At the r2SCAN+rVV10 level, monoclinic C<sub>16</sub>H<sub>14</sub>N<sub>2</sub>OS<sub>2</sub> (C2, no. 5) shows a mean Bader basin volume (C) of 10.4 Å³, a mean Bader basin volume (H) of 6.3 Å³, a mean Bader basin volume (O) of 17.7 Å³, a mean Bader basin volume (N) of 21.8 Å³ and a mean Bader basin volume (S) of 25.5 Å³. According to r²SCAN, orthorhombic MgSO<sub>4</sub> (magnesium sulfate) (Pnma, no. 62) has a mean Bader charge (Mg) of 1.79 e, a mean Bader charge (S) of 4.11 e and a mean Bader charge (O) of -1.48 e. At the r²SCAN level, Y2Mg3In3 (Pmmm) shows a field gradient Vzz (Y) of 1.74 ×10²¹ V/m² and a field gradient's asymmetry (Y) of 0.38. According to r²SCAN, cubic TiMnRuIr (F-43m, no. 216) has a unscreened plasma energy of free electrons of 3.86 eV, a lowest plasmon of 10.79 eV, a sunlight absorbed by an opaque piece of 42 %, a daylight through a 10 nm film of 12 % and a mean interband ε2 from 800 to 2500 nm of 28.